| formula | symmetry | functional | r2SCAN high-frequency relative permittivity |
|---|---|---|---|
| CsK2O8P2Sc | No. 164 | r2SCAN meta-GGA | 2.87 |
| GePtS | No. 29 | r2SCAN meta-GGA | 15.63 |
| Lu(ClO4)3·3H2O | No. 2 | r2SCAN meta-GGA | 2.40 |
| Ba2O7Ta2 | No. 74 | r2SCAN meta-GGA | 4.54 |